Computed values

When Pb5S2SeTe2 (space group I4mm) (at 6 GPa) is calculated with hybrid DFT (HSE06), the volumetric strain is -11.61 %.